Sn$_{6}$Se$_{5}$ in C2/m, No. 12
functional: HSE06 hybrid DFT
remark: doubtful: it includes the strain energy of another functional's geometry
formation energy: -0.25 eV per atom

GaCu$_{2}$Y$_{2}$ in Cmmm, No. 65
functional: AM05
remark: doubtful: it includes the strain energy of another functional's geometry
formation energy: -0.38 eV per atom

FeZr$_{2}$Hf$_{4}$As$_{2}$ in Amm2, No. 38
functional: DFT (PBEsol)
formation energy: -0.68 eV per atom

Bi$_{2}$ScKO$_{6}$ in R3, No. 146
functional: HSE06 hybrid DFT
formation energy: -1.74 eV per atom